r²SCAN ΔSCF on r²SCAN+rVV10 geometries gives a C atom (bonded to 3 H and N; one of 3 alike) of intact adsorbed AlH3(NMe3) on clean (0001) surface of ruthenium (coverage 0.99 per nm²) (remark: not checked against measurements) an initial-state part of the C 1s shift (relative to C bonded to 3 H and N in gaseous AlH3(NMe3), after adding the adsorbate-free surface's work function) of 2.03 eV.